Calculated properties

Task: estimate the GGA-PBE result for monoclinic HfPdSe4 (P2/m, #10) (+2% biaxial strain in the (100) plane) (remark: doubtful).
Answer: density of states N(E) averaged over approximately EF ± 0.2 eV 0.217 states/eV per atom

Q: What does GGA-PBEsol give for δ′-niobium(III) nitride (+0.8% biaxial strain in the (0001) plane)?
A: The density of states N(E) averaged over approximately EF ± 0.2 eV is 0.213 states/eV per atom, the average vF is 4.768 10⁵ m/s, the E_strain is 3.019 meV/atom and the average in-plane normal stress (+ tensile, − compressive) is 5.813 GPa.